Calculated properties

| compound | method | result |
|---|---|---|
| P63/mmc Tc(0001) on F-43m VFeSb(110) | r2SCAN+rVV10 | minimum distance across the interface d_min 2.40 Å; interface dipole 0.73 eV |
| Nb3Te(111) (Pm-3n) on top of Cu2MgSiS4(010) (Pmn2_1) | r2SCAN+rVV10 | minimum distance across the interface d_min 2.42 Å; interface dipole -0.67 eV |
| LaMg3(100) (Fm-3m) on top of GeAsSe(001) (Pnna) | r2SCAN+rVV10 | minimum distance across the interface d_min 2.63 Å; interface dipole -1.89 eV |
| HfTe2(0001) (P-3m1) on top of TiRe(111) (Pm-3m) | r2SCAN+rVV10 | minimum distance across the interface d_min 2.57 Å; contact potential difference 0.34 eV |
| Hf(0001) (P6_3/mmc) on top of LaAlO3(110) (Pm-3m) | r2SCAN+rVV10 | minimum distance across the interface d_min 2.00 Å; interface dipole 1.86 eV |
| Fm-3m Co2FeAl(110) on F-43m TiNiSn(110) | r2SCAN+rVV10 | minimum distance across the interface d_min 2.44 Å; interface dipole 0.31 eV |
| YP(100) (Fm-3m) on top of Ba2PbO4(001) (I4/mmm) | r2SCAN+rVV10 | minimum distance across the interface d_min 2.09 Å; interface dipole 1.17 eV |
| Fm-3m ScB12(110) on F-43m AlSb(110) | r2SCAN+rVV10 | minimum distance across the interface d_min 2.09 Å; interface dipole 0.17 eV |